Simulation summary

Crystal, Space group, Method, "λep⟨(ħω)²⟩ in r²SCAN, including any correction for spin–orbit coupling [meV²]", Electron-phonon-coupling-weighted log-average phonon energy [meV]
Sr3Nb4O12, Im-3, r²SCAN, 510, 37.3
ScCu2P2, P-3m1, r²SCAN, 223, 21.0